Computed values

compound & space group & system & theory & remark & ionisation energy [eV] \\
\hline
Cs$_2$OsCl$_5$Br(100) surface & I4mm & d$_{slab}$ = 3.6 Å & HSE06 hybrid DFT & - & 6.07 \\
Li2BaCaP2 & P-3m1 & (11-20) surface, 8.8 Å film & DFT-LDA & - & 2.95 \\
Ba$_2$CaS$_3$(100) surface & Immm & d$_{slab}$ = 8.6 Å & SCAN & - & 4.21 \\
alpha-uranyl oxide(10-10) surface & P-3m1 & d$_{slab}$ = 16.3 Å & r2SCAN meta-GGA & - & 7.65 \\
TiMnS$_4$ & P2/m & 2D form, 1 monolayer & r2SCAN meta-GGA & - & 5.91 \\
YCuSi & P63/mmc & (11-20) surface, 4.1 Å film & r2SCAN meta-GGA & - & 3.85 \\
KNOF$_2$(100) surface & Pnma & d$_{slab}$ = 3.4 Å & r2SCAN meta-GGA & - & 6.82 \\
ZrSnS3Se & Cm & sheet, 1 layer & r2SCAN+D3(BJ) & doubtful & 6.65 \\
RbNa2SbO4 & I-42m & (100) surface, 5.9 Å film & r2SCAN meta-GGA & - & 6.23 \\
In3Al2P5 & C2/m & (010) surface, 3.7 Å film & r2SCAN meta-GGA & - & 4.95 \\
ScSe$_2$ & - & Y$_{Sc}$ in a sheet, 1-in-12 replacement & r2SCAN meta-GGA & - & 6.33 \\
ordered GeS$_{0.5}$Te$_{0.5}$ & Pmc2$_1$ & 2D form, 1 monolayer & r2SCAN+rVV10 & doubtful & 4.57 \\